1. Pd6SnTe2 in Cm, Ti substituting for Sn, 1 in 4: r2SCAN meta-GGA energy of substitution -0.66 eV
2. orthorhombic CsFe₂SbP in Cmcm: HISS (remark: doubtful: it includes the strain energy of another functional's geometry) energy of mixing ΔE_mix (reference states: CsFe₂P₂ and CsFe₂Sb₂, both in space group I4/mmm) -101.9 meV/atom
3. tetragonal Ag-Cu compound Ag₅Cu in P4/mmm, Va_Ag⁰ center (site 3 of 3), periodic cell with 24 atoms: DFT (PBEsol) average DOS within approximately ±0.4 eV of the Fermi level 0.282 states/eV per atom
4. Ca₂MnBr₆ (calcium manganese bromide), 2D form: DFT-LDA electron affinity χ 4.64 eV